Calculated properties

Q: What does PBE0-D3(BJ)//ωB97X-D3(BJ) give for gaseous YEtCl2 (name: dichloro(ethyl)yttrium) (remark: not checked against measurements)?
A: The vertical ionisation energy (VIE) is 8.86 eV, the adiabatic ionization energy is 7.95 eV, the electron affinity (vertical) is 0.76 eV, the adiabatic electron affinity (AEA) for forming the rearranged anion is 1.06 eV and the vertical detachment energy (VDE) of the structurally rearranged anion is 1.39 eV.

Task: estimate the ωB97M-V//ωB97X-D3(BJ) result for gaseous CI2 (name: diiodomethylene).
Answer: vertical ionisation energy (VIE) 8.78 eV and adiabatic ionization energy 8.18 eV

Q: What does ωB97M-V//ωB97X-D3(BJ) give for gaseous SnMeF (name: fluoro(methyl)tin) (remark: not checked against measurements)?
A: The vertical ionisation energy (VIE) is 8.94 eV, the adiabatic ionization energy is 8.68 eV, the electron affinity (vertical) is 0.76 eV, the adiabatic EA is 0.88 eV and the first VDE of the corresponding monoanion is 0.95 eV.

Q: What does PBE0-D3(BJ)//ωB97X-D3(BJ) give for gaseous TaCl3Br (name: bromotrichlorotantalum) (remark: not checked against measurements)?
A: The vertical ionisation energy (VIE) is 7.50 eV, the adiabatic ionization energy is 7.06 eV and the electron affinity (vertical) is 1.64 eV.

Task: estimate the r2SCAN-D4//ωB97X-D3(BJ) result for gaseous IrCp(NMe3) (name: (cyclopentadienyl)(trimethylamine)iridium) (remark: not checked against measurements; an electronic state is unsure).
Answer: vertical ionisation energy (VIE) 5.57 eV

Task: estimate the ωB97M-V//ωB97X-D3(BJ) result for gaseous RhOBr2 (name: dibromooxorhodium) (remark: not checked against measurements).
Answer: vertical ionisation energy (VIE) 10.19 eV, adiabatic ionization energy 10.14 eV, adiabatic EA 3.66 eV and first VDE of the corresponding monoanion 4.27 eV

Q: What does B2GP-PLYP-D3(BJ)//ωB97X-D3(BJ) give for gaseous HfF2(NH2) (name: amidodifluorohafnium) (remark: not checked against measurements)?
A: The vertical ionisation energy (VIE) is 7.41 eV, the adiabatic ionization energy is 7.18 eV, the electron affinity (vertical) is 0.78 eV, the adiabatic EA is 0.82 eV and the first VDE of the corresponding monoanion is 1.06 eV.

Task: estimate the ωB97M-V//ωB97X-D3(BJ) result for gaseous ZnMe2 (name: dimethylzinc).
Answer: vertical ionisation energy (VIE) 9.50 eV